Task: estimate the r2SCAN result for the Cu2Ru3O8 (100) surface [C2/m, monoclinic] (14.1 Å thick).
Answer: WF 5.41 eV

Task: estimate the HISS result for the (10-10) surface of Mg3Y3CuZn2 [P-62m] (12.8 Å film).
Answer: WF 3.05 eV

Task: estimate the HSE06 result for the TaWC2 (11-20) surface [P-6m2, hexagonal] (7.4 Å thick).
Answer: WF 4.43 eV

Task: estimate the vdW-DF-C09 result for a (110)-oriented film of La5ScZn4 (thickness ~8 Å, Hg replacing the outermost Zn atoms).
Answer: WF 2.52 eV

Task: estimate the LDA result for the Ca5Ag4Zn (101) surface [P4/mmm, tetragonal] (3.6 Å thick).
Answer: WF 3.19 eV

Task: estimate the PBEsol result for a (110)-oriented film of iron disilicide (thickness: approx. 8 Å).
Answer: WF 4.85 eV

Q: What does r2SCAN+SOC give for the Cs2BiF6 (111) surface [Fm-3m, cubic] (10.7 Å thick)?
A: The WF is 5.55 eV.

Task: estimate the HSE06 result for a (001)-oriented film of HfAg (thickness ~13 Å, Zr replacing the outermost Hf atoms).
Answer: WF 4.23 eV

Q: What does optB86b-vdW give for the (0001) surface of Ir2CoAl4 [R-3m] (19.9 Å film)?
A: The WF is 4.57 eV.

Task: estimate the PBEsol result for Sc_W in a sheet of WMo2S6 (1 in every 4 substituted).
Answer: WF 5.85 eV

Q: What does HSE06 give for the (110) surface of HfTa3Si2 [Fmm2] (4.4 Å film)?
A: The WF is 4.00 eV.

Q: What does MS1 give for the Ti2GaC (11-20) surface [R-3m, rhombohedral] (4.6 Å thick)?
A: The WF is 3.61 eV.